Computed values

- AuBi, (001)-oriented film, about 12 Å thick: HSE12s+SOC (remark: doubtful) work function 4.51 eV
- AuAgSb (110) in F-43m, #216, 18.2 Å film: r2SCAN work function 4.79 eV
- Ca3Pd2Sn3 in C2/m, (010) surface, 9.2 Å film: r2SCAN (remark: doubtful: the cells may differ in a second way, such as a distortion that only some of them made, so their differences needn't come from the stated change) work function 3.00 eV
- Ir2CoAl, (11-20) film, about 8 Å thick: r2SCAN (remark: doubtful) work function 4.56 eV
- Mg₃Sc₄Al (110) in P4/mmm, #123, 4.9 Å film: vdW-DF2 work function 3.84 eV
- D019 Ti3Sn in P63/mmc, (10-11) surface, 6.9 Å film: PBEsol work function 3.54 eV
- Hf₂CSe MAX phase (11-20), 8.5 Å film: rev-vdW-DF2 work function 3.94 eV
- Ba3Ag5, (110) film, about 9 Å thick, with Ca for the outermost Ba: HSE06 work function 2.92 eV
- LaGeI in P-3m1, #164, ultrathin sheet, 2 layers: HSEsol+SOC (remark: doubtful) work function 4.21 eV
- Pd₅Sn (110) in Cmme, #67, 6.8 Å film: r2SCAN work function 4.97 eV
- MnCo2Al, (110) film, about 10 Å thick, with Sn for the outermost Al: HSE06 (remark: doubtful) work function 4.43 eV
- NbCo4Al5 in P4/mmm, (110) surface, 8.0 Å film: r2SCAN work function 4.69 eV